$\mathrm{Fe_{Ga}}$-$\mathrm{P_{N}}$ in wurtzite GaN in P6$_{3}$mc, #186 (charge 0, spin 5/2, about C3v symmetry, nucleus: Ga with 3 N at 1.93 to 1.94 Å and 1 P at 2.22 Å, 3.69 Å from the atom with the most spin, mean of 3 alike) was studied in r2SCAN on HSE06 geometries, where its C$_{Q}$(⁶⁹Ga) equals 2.03 MHz and its site spin magnetisation (Voronoi-cell integration) equals 0.022 electrons.

an O vacancy near the a-Al$_{2}$O$_{3}$/ZnO(11-20) interface (5.3 Å into the amorphous Al2O3 from interface 1, total charge +2, reaction: H in the O vacancy + H on a nearby anion → the vacancy + H2) was studied in HSE06 + transition-state theory with a kT/h prefactor (remark: one path at one site in one model; not checked against measurements), where its log10(k$_{reverse}$ [s⁻¹]) at 125 °C, incl. ZPE equals 1.9 and its log10(k$_{reverse}$ [s⁻¹]) at 400 °C, incl. ZPE equals 6.6.

SiH$_{2}$CH$_{3}$ adsorbed on Ru/Si-terminated CsCl-type RuSi(110) precovered with 12.3 F per nm² (slab area 0.97 × 10⁻¹⁴ cm² per cell) was studied in rev-vdW-DF2 (remark: the surface itself rearranges; the layer rearranges into a lower form than its reference; an adsorbed state may be short-lived; the layer has a lower arrangement that the search missed; may include a further rebuilding of the surface), where its sum of net atomic Bader charges over the adsorbate equals 0.37 e, its Δφ on adsorption equals -0.40 eV and its maximum harmonic vibrational wavenumber of the adsorbate equals 3065 cm⁻¹.

An O atom (bonded to 2 In and 1 Zn; 3.17 Å from the defect) at an O vacancy (charge 0; the missing O was bonded to 1 In, 1 Ga and 2 Zn; nearest metals Ga at 1.5 Å, Zn at 1.7 Å, Zn at 2.1 Å, In at 2.4 Å and Zn at 3.4 Å) in amorphous InGaZnO_x (In/Ga/Zn molar ratio 4/2/3) was studied in HSE06 on r2SCAN geometries (remark: such values missed their lab check; a learned potential made the glass), where its ¹⁷O quadrupolar coupling constant C_Q equals 4.68 MHz.

$\mathrm{Ag_{Si}}$ in beta-Si$_{3}$N$_{4}$ (charge 0, spin 3/2, about Cs symmetry, nucleus: Si with 4 N at 1.72 to 1.73 Å, 1.73 Å from the atom with the most spin, the higher in axial coupling's size of 2 such) was studied in HSE06 (remark: the isotropic part lacks core polarization), where its isotropic ²⁹Si hyperfine parameter A$_{iso}$ equals 8.48 MHz and its ²⁹Si anisotropic HFCC A$_{aniso}$ (A∥ = A$_{iso}$ + 2A_aniso) equals -0.45 MHz.

Within harmonic transition-state theory on rev-vdW-DF2, MoI$_{4}$* → MoI$_{3}$* + I* on H-precovered, Si-terminated tetragonal MoSi$_{2}$(112) (7.3 H/nm²) (slab area 1.24 × 10⁻¹⁴ cm² per cell) (remark: this method missed its lab check on clean surfaces' barriers; the surface itself rearranges; the layer rearranges into a higher form than its reference, and a lower one may exist; it may split as it lands; may be too fast, as any rise to the separated fragments isn't counted) is found to have a log₁₀ of the forward rate constant k$_{f}$ (s⁻¹) at 200 °C of 10.9, a log₁₀ of the forward rate constant k$_{f}$ (s⁻¹) at 300 °C of 11.2 and a log₁₀ of the forward rate constant k$_{f}$ (s⁻¹) at 400 °C of 11.4.

The reaction Zr* + 4 F* + 2 SiI4(g) → Zr vacancy + ZrF2I2(g) + 2 SiFI3(g) at a top Zr atom (originally bonded to 6 F) on amorphous ZrF4 (1.39 nm² cell) was studied in HSE06-D3(BJ)//r2SCAN+rVV10 (remark: r2SCAN+rVV10 missed its lab check on which materials etch; one site of one small amorphous model), where its net reaction energy per atom removed equals 2.43 eV.

Within DD-PBE0 on HSE06 geometries, $\mathrm{O_{C}}$-$\mathrm{Sc_{Si}}$ in 4H-SiC in P6$_{3}$mc, #186 (4H polytype, charge 0, spin 1/2, on the hexagonal site of C and the quasi-cubic site of Si, about C1 symmetry, nucleus: Si with 4 C at 1.83 to 1.90 Å, 3.06 Å from the atom with the most spin) (remark: the isotropic part lacks core polarization) is found to have an isotropic ²⁹Si hyperfine parameter A$_{iso}$ of -21.1 MHz and a ²⁹Si anisotropic HFCC A$_{aniso}$ (A∥ = A$_{iso}$ + 2A_aniso) of -0.77 MHz.

aqueous-phase Si–N bond breaking by H$_{3}$PO$_{4}$ in silicon nitride modeled by the Si(OH)$_{3}$-NHSiH$_{3}$ cluster (plus 2 explicit H2O, etchant conc. 1 M, proceeding associatively) was studied in ωB97M-V/SMD//B3LYP-D4 (remark: this method missed its lab check; the change with temperature is unreliable; ωB97M-V's Si-N barriers are far below those from measured etch rates), where its ΔG‡(80 °C, largest rise from reactants or any earlier minimum) equals 47.9 kJ mol⁻¹, its log10 of the Eyring rate constant per bond (s⁻¹) at 80 °C and 1 M etchant equals 5.8, its ΔG‡(160 °C, largest rise from reactants or any earlier minimum) equals 64.3 kJ mol⁻¹ and its log10 of the Eyring rate constant per bond (s⁻¹) at 160 °C and 1 M etchant equals 5.2.

An In atom (bonded to 5 O and 1 H; to 5 O without the defect; 2.44 Å from the defect) at an O vacancy with one H 2.7 Å away (charge -1; as H on metal; the missing O was bonded to 4 In; the metals nearest to the vacant site are In at 1.9 Å, In at 2.3 Å, In at 2.6 Å, In at 2.7 Å and In at 2.8 Å) in amorphous InGaZnO_x (In/Ga/Zn molar ratio 3/1/1) was studied in r2SCAN (remark: not checked against measurements; a learned potential made the glass; it may ionize in a larger cell; metals trap two of the electrons, and in HSE06 such forms are almost never as stable as charge +1; without the cell's charged background, about 0.2 eV higher per unit of positive charge; with the core hole its sign may differ), where its initial-state indium 1s core-electron binding energy minus its mean value in the film without defects equals 0.11 eV and its initial-state chemical shift of the In 1s XPS binding energy from the same atom's defect-free value equals -0.04 eV.

The reaction Y* + pyridine(g) → Y(py)* (py = pyridine) at a top Y atom (originally bonded to 3 O and 3 F) on fluorinated bixbyite Y$_{2}$O$_{3}$(111) with 3.1 F/nm² (periodic surface cell, 1.94 nm² in area) was studied in RPBE//r2SCAN+rVV10 (remark: not checked against measurements; a state may be metastable), where its energy change on ligand uptake equals 0.05 eV.

$\mathrm{Na_{Zn}}$-$\mathrm{S_{O}}$ in zincite (ZnO) (most stable configuration of each charge state) was studied in HSE06 (remark: the pair may not be bound; not checked against measurements), where its relaxation volume of the defect with charge -1, electron chemical potential at the VBM equals 15.6 Å³, its ΔV$_{rel}$ (q = -1, E$_{F}$ = E$_{C}$) equals 13.1 Å³, its slope of defect formation energy vs. (001) biaxial tensile strain, charge state -1, Fermi level at VBM equals -179 meV/% and its rate of change of formation energy with axial tensile strain, stress applied along [100] only, charge -1, electron chemical potential at the valence band maximum equals -50 meV/%.

Within HSE06 on r2SCAN geometries, an O atom (bonded to 3 In; to 3 In and 1 Zn without the defect; 2.60 Å from the defect) at an O vacancy (charge +2; the missing O was bonded to 3 In and 1 Ga; nearest metals In at 2.2 Å, In at 2.3 Å, In at 2.5 Å, Ga at 2.6 Å and Ga at 3.1 Å) in amorphous InGaZnO_x (In/Ga/Zn molar ratio 2/1/3) (remark: such values missed their lab check; a learned potential made the glass) is found to have a ¹⁷O quadrupolar coupling constant C_Q of 4.98 MHz.

Within HSE06 on r2SCAN geometries, a Zn atom (bonded to 4 O; 3.35 Å from the defect) at interstitial H (charge +1; as a hydroxyl; nearest metals Ga at 2.5 Å, In at 2.6 Å, Zn at 2.7 Å, In at 2.8 Å and Ga at 2.8 Å) in amorphous InGaZnO_x (In/Ga/Zn molar ratio 2/3/1) (remark: such values missed their lab check; a learned potential made the glass; the sign means little, as η is near 1) is found to have a ⁶⁷Zn quadrupolar coupling constant C_Q of -11.7 MHz.

a 4-atom Mg cluster on monolayer h-BN (lowest form found, unreacted with the surface) was studied in rev-vdW-DF2 (remark: the same calculation in r2SCAN+rVV10 missed its lab check; a larger cell may hold a lower, longer shape), where its cluster binding energy per atom vs. separated adatoms on the surface (positive = bound) equals 0.22 eV, its E_(N−1) + E$_{1}$ − E$_{N}$ (adsorbed clusters and isolated adatom) equals 0.55 eV, its energy per atom above the bulk-metal reference equals 1.01 eV, its energy released per atom on forming the adsorbed cluster from free gas-phase atoms (positive if exothermic) equals 0.37 eV and its energy to split into supported clusters of 2 and 2 atoms equals 0.75 eV.

SiH(CH$_{3}$)$_{3}$ on the (110) surface of molybdenum precovered with 5.3 bromine atoms per nm² (slab area 1.12 × 10⁻¹⁴ cm² per cell) was studied in r2SCAN+rVV10//rev-vdW-DF2 (remark: the same calculation in rev-vdW-DF2 missed its lab check on clean surfaces; the layer rearranges into a higher form than its reference, and a lower one may exist), where its E$_{ad}$ (negative = bound) equals -0.52 eV.

the reaction 21/5 Ti5Si3(s) + SiH3CH3(g) → 17/5 Ti5Si4(s) + 3 TiH2(s) + TiC(s) was studied in r2SCAN+rVV10//rev-vdW-DF2 (remark: not checked against measurements), where its electronic reaction energy ΔE$_{r}$ equals -4.53 eV, its reaction free energy at 200 °C with each gas at 1 bar equals -3.40 eV, its reaction free energy at 300 °C with each gas at 1 bar equals -3.13 eV and its reaction free energy at 400 °C with each gas at 1 bar equals -2.86 eV.

The reaction HfCl* + 3 F* → Hf vacancy + HfF3Cl(g) at a top Hf atom (originally bonded to 6 F; already out on the surface, 6.3 Å from its lattice site) on fluorinated (-111) surface of monoclinic HfO$_{2}$ with 18.3 F atoms per nm² (on a reconstructed surface, cell area 1.31 nm²) was studied in HSE06-D3(BJ)//r2SCAN+rVV10 (remark: not checked against measurements; the surface has many rebuilt forms, and lower ones may exist; the surface is metastable, as it has a lower form), where its E$_{des}$ of the etch product equals 2.46 eV.

Within HSE06, $\mathrm{In_{Sn}}$-$\mathrm{N_{O}}$ in rutile SnO$_{2}$ (charge +3, spin 1/2, about C1 symmetry, nucleus: Sn with 6 O at 2.02 to 2.35 Å, 3.38 Å from the atom with the most spin) (remark: the isotropic part lacks core polarization) is found to have an isotropic component of the tin-119 hyperfine tensor of -36.2 MHz and an anisotropic part (A∥ − a)/2 of the ¹¹⁹Sn hyperfine interaction of -2.58 MHz.

Within ωB97X-D3(BJ), the reactant complex (RC) of Rh(Me-amd)(CO)$_{2}$ + HF → RhH(Me-amd)F(CO)$_{2}$, a gas-phase oxidative addition (singlet; Me-amd: N,N'-dimethylacetamidinate) is found to have a F-H bond length (bond that breaks during the reaction) of 0.96 Å, a bond order (Mayer) of the F–H bond broken on going from reactants to products of 0.90, a d(Rh–F) for the bond formed by the reaction of 3.56 Å, a Mayer bond order of the new Rh–F bond made by the reaction of 0.03, a d(Rh–H) for the bond formed by the reaction of 2.79 Å and a Mayer bond order of the new Rh–H bond made by the reaction of 0.00.

Zn on Ge's site in rutile GeO2 in P42/mnm (charge +1, spin 3/2, about C2h symmetry, nucleus: O with 2 Ge at 1.86 Å and 1 Zn at 1.95 Å, 2.84 Å from the atom with the most spin, mean of 2 alike) was studied in DD-PBE0 on HSE06 geometries, where its ¹⁷O Fermi contact term equals -12.9 MHz, its anisotropic part b of the ¹⁷O hyperfine interaction (A∥ = a$_{iso}$ + 2b) equals -7.67 MHz, its oxygen-17 quadrupole coupling constant (QCC) equals 8.51 MHz and its site spin magnetisation (Voronoi-cell integration) equals 0.150 electrons.

Within rev-vdW-DF2//r2SCAN+rVV10, the reaction C2H5* + H* → C2H6(g) (recombinative desorption) at an adatom and the nearest rest atom (N-C2H5 and In-H) on InN(0001)-2x2 (N adatoms, otherwise H-covered) (slab model with a 1.30 nm² lateral cell) (remark: not checked against measurements; a structure isn't fully relaxed) is found to have an E$_{rxn}$ to fully separated products of 1.60 eV and a desorption energy of the gaseous product of 0.27 eV.

the elementary step MoF$_{6}$* → MoF$_{5}$* + F* on the Si termination of Mo$_{3}$Si(110) at 7.4 nm⁻² Cl precoverage (slab area 1.35 × 10⁻¹⁴ cm² per cell) was studied in optB88-vdW//rev-vdW-DF2 (remark: the same calculation in rev-vdW-DF2 missed its lab check on clean surfaces' barriers; the layer rearranges into a higher form than its reference, and a lower one may exist; it binds differently on the clean surface), where its transition-state energy relative to that on the clean surface, both referenced to the gas phase equals 0.68 eV.

Within RPBE ΔSCF on r2SCAN+rVV10 geometries, a surface Ru atom (bonded to 9 Ru, and to Al of the adsorbate; level with the adsorbate-free surface's top heavy atom) beside intact adsorbed AlMeCl2 on adsorbate-free Ru (0001) facet (0.99 nm⁻² coverage) (remark: its lab check passed, but had no case like this; at best metastable, as a reacted form is lower) is found to have a Ru 3d5/2 binding energy (referenced to the Fermi level, calibrated to one measured line) of 279.54 eV and a ruthenium 3d5/2 core-electron binding energy shift (ΔCEBE) from the same level in the substrate of -0.46 eV.

An ordered monolayer of the phosphonic acid C18H39O3P (R-PO(OH)2 → RPO3* + H2, R = octadecyl) on Au(111) (clean surface) (coverage 3.43 molecules nm⁻², 1 per surface cell) was studied in rev-vdW-DF2 (remark: this kind of calculation missed its lab check; such tilts were far too large; without the herringbone reconstruction), where its polar angle of the tail axis measured from the substrate normal equals 50 deg.

An In atom (bonded to 5 O at 2.07 to 2.26 Å) in amorphous In-Ga oxide (In:Ga = 1:5) (defect-free, quenched sample 8) was studied in r2SCAN with semicore states (remark: such values missed their lab check, which had only other elements; a learned potential made the glass), where its QCC C_Q for In-115 equals 210 MHz.

Ir(CH2CHCHCH)Cp adsorbed on Ir(100) was studied in rev-vdW-DF2, where its shortest bond between an Ir atom of the adsorbate and an Ir atom of the surface equals 2.67 Å, its nearest surface Ir distance from adsorbate C equals 2.02 Å, its longest intra-adsorbate Ir-C bond length equals 2.27 Å and its d$_{max}$(C-C) within the adsorbate equals 1.48 Å.

The band of the skeletal bend at CH bonded to two C and Ir (mixed with the skeletal bend at Ir bonded to four C and two O; the higher in wavenumber of 2 such; one mode per cell) at the reacting site after the step O-H* + Ir(EtCp)(cod) → O-Ir(cod)* + EtCpH (cod = 1,5-cyclooctadiene) on hydroxylated α-cristobalite SiO$_{2}$(101) (single silanols, 4.9 OH/nm²) (computational cell 1.6 nm² in area) was studied in r2SCAN+rVV10 (remark: not checked against measurements; the product may have lower forms), where its integrated IR absorption intensity per cell, polarised along the surface normal equals 0.3 km/mol.

Within r2SCAN molecular dynamics, the recoil ejection of H from the surface of clean Si(100)-p(2×2) buckled-dimer surface after addition of 5.1 HCl per nm² (primary knock-on atom H, 0.81 Å deeper than the outermost atom, 1 H–Si bond to the slab, directed along the normal toward vacuum, 1.18 nm² cell, 0 K) (remark: not checked against measurements) is found to have an estimated final outward KE of ejected H following a recoil of 3.906 eV of 0.12 eV, an estimated final outward KE of ejected H following a recoil of 4.121 eV of 0.14 eV and an estimated final outward KE of ejected H following a recoil of 5.336 eV of 1.48 eV.

The etch step (*Ge)GeH2F + HF(g) → *GeH + GeH2F2(g) (HF breaking the last Ge-Ge back bond) on (111) surface of germanium with every outermost atom terminated by a single hydrogen atom (simulation box with 1.25 nm² in-plane area) was studied in r2SCAN+rVV10, where its barrier ZPE correction (referenced to the adsorbed initial state) equals -0.13 eV, its ZPE correction to E$_{TS}$ (referenced to the separated reactants) equals -0.06 eV, its ΔE$_{ZPE}$ of adsorption into the pre-reaction state equals 0.07 eV and its ZPE(separated products) − ZPE(separated reactants) equals 0.00 eV.

the aqueous hydrolysis by water of the Ti-O bond in the titanium silicate cluster model TiF$_{3}$-OSi(OH)$_{3}$ (neat H₂O, hydrolytic route, 3 added explicit H₂O) was studied in LC-ωPBE-D3(BJ)/SMD//B3LYP-D4 (remark: this method missed its lab check; no saddle was found, so a constrained structure stands in for it; includes the metal's uptake of water; the metal may hold too few waters; forms with a further bridge, which can be much lower, were left out), where its relative Gibbs free energy of the Ti–O cleavage TS at 25 °C (separated reactants = 0) equals -1.3 kJ mol⁻¹.

Within TASK, gallium vacancy near the heterointerface of pseudomorphic Al$_{0.5}$Ga$_{0.5}$N grown on GaN(0001) (3.5 Å inside Al$_{0.5}$Ga$_{0.5}$N, measured from interface 2 with the N-polar (000-1) face of GaN, bonded to 4 N) (remark: one site in one model; the same calculation in HSE06 missed its lab check) is found to have an effective electron correlation energy, U_eff, of the defect in charge state -1 of 0.47 eV and an effective electron correlation energy, U_eff, of the defect in charge state -2 of 0.35 eV.